First-principles data

DD-RSH-CAM run on monoclinic Al₇BN₈ [Cm, No. 8], substitutional lead impurity at the aluminum site (Pb_{Al}), chemically ordered alloy, 4b site, 4 N neighbors, mean bond length 1.90 Å finished: distance from the Pb atom to its nearest neighbour, N (charge +1) = 2.07 Å, displacement of the Pb atom from the lattice site (charge +1) = 0.04 Å, distance from the Pb atom to its nearest neighbour, N (charge 0) = 2.13 Å, displacement of the Pb atom from the lattice site (charge 0) = 0.16 Å, distance from the Pb atom to its nearest neighbour, N (charge -1) = 2.18 Å, displacement of the Pb atom from the lattice site (charge -1) = 0.15 Å